{"compound": "(0 2 1) Ag2GaTe3 surface", "space_group": "Cc, monoclinic", "method": "DFT (r2SCAN)", "surface formation energy [J/m2]": 0.3}
{"compound": "(0 0 1) Ru2P surface", "space_group": "Pnma, orthorhombic", "method": "DFT (r2SCAN)", "surface formation energy [J/m2]": 1.9}
{"compound": "(1 1 0) Cd4TeSe3 surface", "space_group": "P-43m, cubic", "method": "r²SCAN+rVV10", "surface formation energy [J/m2]": 0.4}
{"compound": "(2 2 1) PrPd3S4 surface", "space_group": "Pm-3n, cubic", "method": "RPBE", "surface formation energy [J/m2]": 0.6}
{"compound": "(20-21) CeAl2Ge2 surface", "space_group": "P-3m1, trigonal", "method": "r²SCAN+rVV10", "surface formation energy [J/m2]": 1.1}
{"compound": "Mg2O(SO4)", "space_group": "C2/m", "system": "(100) surface", "method": "DFT (r2SCAN)", "surface formation energy [J/m2]": 0.5}
{"compound": "Cu2ZnSnS4", "space_group": "I-4", "system": "(213) surface", "method": "r²SCAN+rVV10", "remark": "may be polar", "surface formation energy [J/m2]": 0.7}
{"compound": "(0 1 2) CsSb surface", "space_group": "P2_12_12_1, orthorhombic", "method": "r²SCAN+rVV10", "surface formation energy [J/m2]": 0.2}